When ordered Ga0.75Al0.25P0.5Sb0.5 in P3m1 is calculated with MS-PBEl, the energy of formation is -0.26 eV per atom.
When BaAg2HfSeS3 in P1 is calculated with DFT-r2SCAN, the energy of formation is -1.31 eV per atom.
We ran DFT-r2SCAN on Ca2PbSb2 in Immm and found that its energy of formation is -0.79 eV per atom.
We ran DFT-HSE06 on SnCdS2 in R-3m and found that its energy of formation is -0.48 eV per atom.
When SrMoAsO6 in P312 is calculated with DFT-PBEsol, the energy of formation is -2.06 eV per atom.
When Ba4SeSH4 in Cmmm is calculated with DFT-HSE06, the energy of formation is -1.21 eV per atom.
When LuGaO3 in R-3c is calculated with MACE-MPA-0+D3(BJ) (machine-learned potential), the energy of formation is -2.91 eV per atom.
We ran LAK on Al3As2Sb in P6_3mc (remark: doubtful: it includes the strain energy of another functional's geometry) and found that its energy of formation is -0.41 eV per atom.
When Cd2MnTe3 in P6_3mc is calculated with MACE-MPA-0 (machine-learned potential) (remark: not the ground state), the energy of formation is -0.38 eV per atom.
We ran SevenNet-0 (machine-learned potential) on Cs3SO4F in P-43m and found that its energy of formation is -2.05 eV per atom.
When Ti2As in I4/mmm is calculated with rev-vdW-DF2 (remark: doubtful: it includes the strain energy of another functional's geometry), the energy of formation is -0.86 eV per atom.
When AgAl4Si in P4/mmm is calculated with PET-OMat-S (machine-learned potential), the energy of formation is 0.05 eV per atom.
We ran DFT-HSE06 on Al3NPAs in P3m1 and found that its energy of formation is -0.57 eV per atom.
We ran MACE-MPA-0 (machine-learned potential) on Ba3SrBi2O in Immm and found that its energy of formation is -1.49 eV per atom.
When CuAg3In2 in P1 is calculated with DFT-r2SCAN, the energy of formation is 0.01 eV per atom.
When MgPtPdGe in Pmmm is calculated with MACE-MPA-0 (machine-learned potential), the energy of formation is -0.59 eV per atom.
When ordered Ta0.25Nb0.75Pt in Fmm2 is calculated with PET-OMAD-S (machine-learned potential), the energy of formation is -0.66 eV per atom.
When MgSb2 in Pna21 is calculated with DFT-PBEsol, the energy of formation is -0.09 eV per atom.
When In2CuAu in Amm2 is calculated with DFT-PBEsol, the energy of formation is -0.03 eV per atom.
When BaSr2In in I4/mmm is calculated with optB86b-vdW (remark: doubtful: it includes the strain energy of another functional's geometry), the energy of formation is -0.24 eV per atom.
We ran DFT-PBEsol on In2GaAl3P6 in C222 and found that its energy of formation is -0.42 eV per atom.
When Ti2Pb in P63/mmc is calculated with DFT-HSE06, the energy of formation is -0.09 eV per atom.
We ran rVV10 on GeBi4STe6 in P-3m1 and found that its energy of formation is -0.25 eV per atom.
We ran RPA@r²SCAN on TiPtAu in I4mm (remark: doubtful: it includes the strain energy of another functional's geometry) and found that its energy of formation is -0.73 eV per atom.
We ran r²SCAN+D3(BJ)-ATM on K2PdH6 in Fm-3m and found that its energy of formation is -0.31 eV per atom.
We ran r²SCAN+rVV10 on LaFe2Ga2 in I4/mmm and found that its energy of formation is -0.24 eV per atom.
We ran r²SCAN+SOC on HfTaNbC2 in Imm2 (remark: doubtful: it includes the strain energy of another functional's geometry) and found that its energy of formation is -0.80 eV per atom.
When RbCdIrBr6 in P312 is calculated with DFT-HSE06, the energy of formation is -1.03 eV per atom.
When La2AgCu in P4/mmm is calculated with r²SCAN+SOC, the energy of formation is -0.19 eV per atom.
When VSe2 in P6_3mc is calculated with r²SCAN+D3(BJ) (remark: doubtful), the energy of formation is -0.83 eV per atom.
We ran AM05 on NiZnAl in P4_2/mmc and found that its energy of formation is -0.28 eV per atom.
When MgCd2Te3 in Cc is calculated with DFT (LDA) (remark: doubtful: it includes the strain energy of another functional's geometry), the energy of formation is -0.51 eV per atom.